Within PET-OMat-S (machine-learned potential), CsSrBr3 in Pnma, #62 is found to have a cell volume per atom of 42.4 Å³/atom. Within DFT (PBEsol), La2ZnZrO6 in Fm-3m is found to have a theoretical density of 6.760 g/cm³, an average nearest-neighbor distance of 2.170 Å, a lattice parameter along the a axis of 8.048 Å and a mean Zr-site bond distance (CN = 6) of 2.025 Å. MgSnO3 in P4mm (on the lattice of MgGeO3) was studied in PBE+D3(BJ) (remark: doubtful), where its orientationally averaged effective hole mass (harmonic average) equals 1.152 m0. Within RPBE, B1 ZrC (+4.5% uniaxial strain along [001]) is found to have a D(E) averaged from about 0.2 eV below to about 0.2 eV above EF of 0.156 states/eV per atom, an average vF of 5.544 10⁵ m/s, a total energy per atom referenced to zero strain of 28.80 meV per atom and a uniaxial stress σ (positive in tension) of 14.53 GPa.